1. amorphous Al2O3 with 7.2 OH per 100 Å² of surface, reaction MoCl5 → MoCl4* + Cl* at a full inhibitor layer of butylsilane (bound by SiH3(nBu) + H* → SiC4H11* + H2; 2.7 per nm²), cell footprint 1.11 nm², gas pressure set to 10 Pa: transition-state theory on r2SCAN+rVV10 (remark: not checked against measurements; an unconfirmed saddle; one patch of a glass that a learned potential made; the product can fall back, so it assumes a further step that takes 1 s; the slab has a lower form; with estimated vibrations) log10(r_net / s⁻¹) per site at 250 °C, competing reactions neglected -8.9, log10(r_net / s⁻¹) per site at 400 °C, competing reactions neglected -10.0, log10(r_net / s⁻¹) per site at 550 °C, competing reactions neglected -10.7
2. amorphous HfO2 with 6.7 OH per 100 Å² of surface, reaction OH* + EtSH → SEt* + H2O (EtSH = ethanethiol), cell footprint 1.19 nm², gas pressure set to 10 Pa: transition-state theory on HSE06-D3(BJ)//r2SCAN+rVV10 (remark: r2SCAN+rVV10 missed its lab check on sticking probabilities; an approximate top, which may be no true saddle; one patch of a glass that a learned potential made) log10(r_net / s⁻¹) per site at 150 °C, competing reactions neglected 4.2, log10(r_net / s⁻¹) per site at 250 °C, competing reactions neglected 4.1, log10(r_net / s⁻¹) per site at 350 °C, competing reactions neglected 3.9, log10(r_net / s⁻¹) per site at 450 °C, competing reactions neglected 3.7
3. Cu (111), bare, reaction Ru(tmm)(CO)3 → Ru(tmm)(CO)2* + CO* (Ru(tmm)(CO)3 = tricarbonyl(trimethylenemethane)ruthenium) at a full inhibitor layer of pyridine (bound by pyridine → C5H4N* + ½ H2; 4.7 per nm²), less one molecule per cell,, cell footprint 1.48 nm², gas pressure set to 10 Pa: transition-state theory on r2SCAN+rVV10 (remark: not checked against measurements; an unconfirmed saddle; the inhibitors move aside, over an unknown barrier; the product can fall back, so it assumes a further step that takes 1 s; with estimated vibrations) log10(r_net / s⁻¹) per site at 150 °C, competing reactions neglected -21.8, log10(r_net / s⁻¹) per site at 250 °C, competing reactions neglected -20.2, log10(r_net / s⁻¹) per site at 350 °C, competing reactions neglected -19.0
4. W (110), bare, reaction [C4H12NSi]* + HfCp(NMe2)3 → NMe2* + [C4H12NSi]Hf(C5H5)(NMe2)2* (HfCp(NMe2)3 = (cyclopentadienyl)tris(dimethylamido)hafnium) at a full inhibitor layer of bis(dimethylamino)dimethylsilane (bound by SiMe2(NMe2)2 → SiC4H12N* + C2H6N*; 1.3 per nm²), cell footprint 1.48 nm², gas pressure set to 10 Pa: transition-state theory on rev-vdW-DF2//r2SCAN+rVV10 (remark: not checked against measurements; from a constrained structure, not a true saddle; the final products' energy is unknown; with estimated vibrations) log10(r_net / s⁻¹) per site at 150 °C, competing reactions neglected -47.1, log10(r_net / s⁻¹) per site at 250 °C, competing reactions neglected -39.4, log10(r_net / s⁻¹) per site at 350 °C, competing reactions neglected -34.2
5. Co (0001), bare, reaction Ru(EtCp)(NC4H4) → Ru(EtCp)* + NC4H4* (Ru(EtCp)(NC4H4) = (ethylcyclopentadienyl)(pyrrolyl)ruthenium), cell footprint 0.84 nm², gas pressure set to 10 Pa: transition-state theory on optB88-vdW//r2SCAN+rVV10 (remark: r2SCAN+rVV10 missed its lab check on sticking probabilities; crowded by its periodic images; from a constrained structure, not a true saddle; the adsorbed molecule has a nearly broken bond; the product can fall back, so it assumes a further step that takes 1 s; with estimated vibrations) log10(r_net / s⁻¹) per site at 150 °C, competing reactions neglected -7.9, log10(r_net / s⁻¹) per site at 250 °C, competing reactions neglected -6.3, log10(r_net / s⁻¹) per site at 350 °C, competing reactions neglected -5.1, log10(r_net / s⁻¹) per site at 450 °C, competing reactions neglected -4.3
6. amorphous SiO2 with 4.1 OH per 100 Å² of surface, reaction [C4H12NSi]* + Mo(C6H6)2 → [C4H12NSi]Mo(C6H6)* + C6H6 at a full inhibitor layer of bis(dimethylamino)dimethylsilane (bound by SiMe2(NMe2)2 + H* → SiC4H12N* + C2H7N; 2.1 per nm²), less one molecule per cell,, cell footprint 1.45 nm², gas pressure set to 10 Pa: transition-state theory on r2SCAN+rVV10 (remark: not checked against measurements; a structure isn't fully relaxed; from a constrained structure, not a true saddle; one patch of a glass that a learned potential made; the reference layer relaxed to a lower form; the slab has a lower form; with estimated vibrations) log10(r_net / s⁻¹) per site at 150 °C, competing reactions neglected -23.6, log10(r_net / s⁻¹) per site at 250 °C, competing reactions neglected -19.2, log10(r_net / s⁻¹) per site at 350 °C, competing reactions neglected -16.2
7. a-Si3N4 slab terminated by NH2 (4.3 nm⁻²) and NH (4.3 nm⁻²), reaction Ru(tmm)(CO)3 → Ru(tmm)(CO)2* + CO (Ru(tmm)(CO)3 = tricarbonyl(trimethylenemethane)ruthenium) at a full inhibitor layer of HCOOH (bound by HCOOH + NH2* → CHO2* + NH3; 4.3 per nm²), cell footprint 1.16 nm², gas pressure set to 10 Pa: transition-state theory on r2SCAN+rVV10 (remark: not checked against measurements; an unconfirmed saddle; its edge-sharing tetrahedra may be unusually reactive; one patch of a glass that a learned potential made; the slab has a lower form; with estimated vibrations) log10(r_net / s⁻¹) per site at 150 °C, competing reactions neglected -14.7, log10(r_net / s⁻¹) per site at 250 °C, competing reactions neglected -12.0, log10(r_net / s⁻¹) per site at 350 °C, competing reactions neglected -10.1
8. bare NiAl(110), reaction [C6H6N]* + HfCl4 → Cl* + [C6H6N]HfCl3 at a full inhibitor layer of aniline (bound by aniline → C6H6N* + ½ H2; 4.3 per nm²), 0.92 nm² cell, gas at 10 Pa: transition-state theory on optB88-vdW//r2SCAN+rVV10 (remark: not checked against measurements; a lower path may exist; from a constrained structure, not a true saddle; with estimated vibrations) log10(r_net / s⁻¹) per site at 150 °C, competing reactions neglected -19.6, log10(r_net / s⁻¹) per site at 250 °C, competing reactions neglected -15.9, log10(r_net / s⁻¹) per site at 350 °C, competing reactions neglected -13.3
9. a-MoO3 surface (4.1 OH nm⁻²) representing the native oxide of molybdenum, reaction O-H* + Hf(OtBu)4 → O-Hf(OtBu)3* + tBuOH (Hf(OtBu)4 = tetrakis(tert-butoxo)hafnium), cell footprint 1.46 nm², gas pressure set to 10 Pa: transition-state theory on HSE06-D3(BJ)//r2SCAN+rVV10 (remark: r2SCAN+rVV10 missed its lab check on sticking probabilities; a structure isn't fully relaxed; an upper limit; no saddle was found; one patch of a glass that a learned potential made; with estimated vibrations) log10(r_net / s⁻¹) per site at 150 °C, competing reactions neglected 4.1, log10(r_net / s⁻¹) per site at 250 °C, competing reactions neglected 4.0, log10(r_net / s⁻¹) per site at 350 °C, competing reactions neglected 4.0, log10(r_net / s⁻¹) per site at 450 °C, competing reactions neglected 3.9
10. amorphous TiO2 with 4.1 OH per 100 Å² of surface, reaction EtOH → OEt* + H* (by O-H scission; EtOH = ethanol), cell footprint 1.46 nm², gas pressure set to 10 Pa: transition-state theory on HSE06-D3(BJ)//r2SCAN+rVV10 (remark: r2SCAN+rVV10 missed its lab check on sticking probabilities; one patch of a glass that a learned potential made; the product can fall back, so it assumes a further step that takes 1 s; the saddle may be that of another motion; with estimated vibrations) log10(r_net / s⁻¹) per site at 150 °C, competing reactions neglected -6.6, log10(r_net / s⁻¹) per site at 250 °C, competing reactions neglected -7.7, log10(r_net / s⁻¹) per site at 350 °C, competing reactions neglected -8.5, log10(r_net / s⁻¹) per site at 450 °C, competing reactions neglected -9.0
11. AlN(0001) with 0.75 ML NH2 and 0.25 ML NH3 on the surface Al atoms, after the reaction N-H* + MoCl5 → N-MoCl4* + HCl, reaction MoCl4* + H2 → MoHCl3* + HCl, cell footprint 1.00 nm², gas pressure set to 10 Pa: transition-state theory on rev-vdW-DF2//r2SCAN+rVV10 (remark: not checked against measurements; the polar slab has an unscreened field; the precursor's own reaction is doubtful) log10(r_net / s⁻¹) per site at 150 °C, competing reactions neglected -12.8, log10(r_net / s⁻¹) per site at 250 °C, competing reactions neglected -9.7, log10(r_net / s⁻¹) per site at 350 °C, competing reactions neglected -7.7, log10(r_net / s⁻¹) per site at 450 °C, competing reactions neglected -6.2
12. bare Ge(100) slab with buckled Ge–Ge dimers in p(2×2) periodicity, reaction SiH3Cl → SiH3* + Cl*, cell footprint 1.28 nm², gas pressure set to 10 Pa: transition-state theory on rev-vdW-DF2//r2SCAN+rVV10 (remark: this method missed its lab check on sticking probabilities; a by-product's leaving isn't counted; a lower path may exist; the product can fall back, so it assumes a further step that takes 1 s) log10(r_net / s⁻¹) per site at 150 °C, competing reactions neglected 0.5, log10(r_net / s⁻¹) per site at 250 °C, competing reactions neglected -1.2, log10(r_net / s⁻¹) per site at 350 °C, competing reactions neglected -2.7, log10(r_net / s⁻¹) per site at 450 °C, competing reactions neglected -3.8
13. bare Ru(0001), reaction C6H13S* + H2O → HexSH + OH* at a full inhibitor layer of hexanethiol (bound by HexSH → C6H13S* + ½ H2; 5.7 per nm²), 1.57 nm² cell, gas at 10 Pa: transition-state theory on r2SCAN+rVV10 (remark: this method missed its lab check on layers' densities and losses; a higher saddle may lie on the way; the loss may only thin the layer) log10(r_net / s⁻¹) per site at 150 °C, competing reactions neglected -22.5, log10(r_net / s⁻¹) per site at 250 °C, competing reactions neglected -16.8, log10(r_net / s⁻¹) per site at 350 °C, competing reactions neglected -12.9, log10(r_net / s⁻¹) per site at 450 °C, competing reactions neglected -10.1
14. Si0.5Ge0.5(100)-(2×1), with one Cl on each dimer atom, reaction Cl* + SiH2Cl2 → H* + SiHCl3, 1.22 nm² cell, gas at 10 Pa: transition-state theory on HSE06-D3(BJ)//r2SCAN+rVV10 (remark: r2SCAN+rVV10 missed its lab check on sticking probabilities; one random arrangement of the alloy) log10(r_net / s⁻¹) per site at 150 °C, competing reactions neglected -12.8, log10(r_net / s⁻¹) per site at 250 °C, competing reactions neglected -10.3, log10(r_net / s⁻¹) per site at 350 °C, competing reactions neglected -8.7, log10(r_net / s⁻¹) per site at 450 °C, competing reactions neglected -7.4
15. TiN(100) (clean surface), reaction [C2H5O]* + MoCl5 → Cl* + [C2H5O]MoCl4 at a full inhibitor layer of ethanol (bound by EtOH → C2H5O* + ½ H2; 6.7 per nm²), less one molecule per cell,, cell footprint 1.78 nm², gas pressure set to 10 Pa: transition-state theory on optB88-vdW//r2SCAN+rVV10 (remark: not checked against measurements; no saddle was found; the adsorbed product is only the whole precursor, with a bridging ligand; the products lie above the transition state; with estimated vibrations) log10(r_net / s⁻¹) per site at 250 °C, competing reactions neglected -0.4, log10(r_net / s⁻¹) per site at 400 °C, competing reactions neglected 3.9, log10(r_net / s⁻¹) per site at 550 °C, competing reactions neglected 4.0
16. bare Mo(110), reaction [C2H5O]* + HfCl4 → Cl* + [C2H5O]HfCl3 at a full inhibitor layer of ethanol (bound by EtOH → C2H5O* + ½ H2; 5.9 per nm²), 1.54 nm² cell, gas at 10 Pa: transition-state theory on optB88-vdW//r2SCAN+rVV10 (remark: not checked against measurements; from a constrained structure, not a true saddle; the separated products may be too high; the top may be a constrained point on the way into the layer; with estimated vibrations) log10(r_net / s⁻¹) per site at 150 °C, competing reactions neglected -6.8, log10(r_net / s⁻¹) per site at 250 °C, competing reactions neglected -5.5, log10(r_net / s⁻¹) per site at 350 °C, competing reactions neglected -4.7
17. amorphous WO3 with 4.1 OH/nm² (model of the native oxide on W), reaction O-H* + Ru(EtCp)2 → O-Ru(EtCp)* + EtCpH (Ru(EtCp)2 = bis(ethylcyclopentadienyl)ruthenium) at a full inhibitor layer of acetic acid (bound by AcOH + OH* → C2H3O2* + H2O; 3.4 per nm²), cell footprint 1.46 nm², gas pressure set to 10 Pa: transition-state theory on r2SCAN+rVV10 (remark: not checked against measurements; from a constrained structure, not a true saddle; one patch of a glass that a learned potential made; with estimated vibrations) log10(r_net / s⁻¹) per site at 150 °C, competing reactions neglected -27.0, log10(r_net / s⁻¹) per site at 250 °C, competing reactions neglected -22.1, log10(r_net / s⁻¹) per site at 350 °C, competing reactions neglected -18.7
18. wurtzite-structure (B4) CoO(0001) with 5.7 bridging OH per nm², standing in for the native oxide of cobalt, reaction O-H* + Ru(tmm)(CO)3 → O-Ru(CO)3(tmm·H)* (Ru(tmm)(CO)3 = tricarbonyl(trimethylenemethane)ruthenium) at a full inhibitor layer of acetylacetone (enol) (bound by Hacac + OH* → C5H7O2* + H2O; 2.8 per nm²), cell footprint 1.40 nm², gas pressure set to 10 Pa: transition-state theory on rev-vdW-DF2//r2SCAN+rVV10 (remark: not checked against measurements; from a constrained structure, not a true saddle; other bonds change too; this method nearly closes the oxide's gap; with estimated vibrations) log10(r_net / s⁻¹) per site at 150 °C, competing reactions neglected -25.9, log10(r_net / s⁻¹) per site at 250 °C, competing reactions neglected -21.1, log10(r_net / s⁻¹) per site at 350 °C, competing reactions neglected -17.8
19. amorphous InGaZnO4 with 6.9 OH per nm², reaction O-[C3H9Si]* + MoO2Cl2 → O-MoO2Cl* + [C3H9Si]Cl at a full inhibitor layer of (dimethylamino)trimethylsilane (bound by SiMe3(NMe2) + H* → SiC3H9* + C2H7N; 3.4 per nm²), 1.16 nm² cell, gas at 10 Pa: transition-state theory on HSE06-D3(BJ)//r2SCAN+rVV10 (remark: not checked against measurements; one patch of a glass that a learned potential made; the slab has a lower form; with estimated vibrations) log10(r_net / s⁻¹) per site at 250 °C, competing reactions neglected -19.4, log10(r_net / s⁻¹) per site at 400 °C, competing reactions neglected -15.6, log10(r_net / s⁻¹) per site at 550 °C, competing reactions neglected -13.2